First-principles data

| Crystal | Symmetry | Case | Functional | Remark | Isotropic part of the ²⁹Si hyperfine tensor [MHz] | b(²⁹Si) (A∥ = a + 2b) [MHz] |
|---|---|---|---|---|---|---|
| 4H-SiC | - | interstitial oxygen (O(i)), 4H polytype, charge -1, spin 1/2, about Cs symmetry, nucleus: Si with 1 O at 1.63 Å and 3 C at 1.86 to 1.88 Å, with the most spin | hybrid DFT (HSE06) | this charge is never the stable one; probably depends on the cell's size; the isotropic part lacks core polarization | -112 | -18.8 |
| diamond cubic Si | Fd-3m | Al on Si's site next to a vacancy of Si, charge -2, spin 1/2, about C2h symmetry, nucleus: Si with 4 Si at 2.36 to 2.39 Å, 4.02 Å from the atom with the most spin, mean of 4 alike | DD-PBE0 on HSE06 geometries | the isotropic part lacks core polarization | -5.49 | -1.28 |
| alpha-quartz SiO2 | P3221 | C on O's site, charge +1, spin 1/2, about C1 symmetry, nucleus: Si with 3 O at 1.61 to 1.64 Å and 1 C at 1.85 Å, 1.85 Å from the atom with the most spin | PBEsol on HSE06 geometries | this charge is never the stable one; the isotropic part lacks core polarization | 24.7 | -2.64 |
| β-Si3N4 | P63/m | vacancy of N next to interstitial H, charge -1, spin 1/2, on the N site with 3 Si at a mean 1.74 Å, about C1 symmetry, nucleus: Si with 4 N at 1.71 to 1.74 Å, 5.48 Å from the atom with the most spin | DD-PBE0 on HSE06 geometries | this charge is never the stable one; the isotropic part lacks core polarization | -35.9 | -2.06 |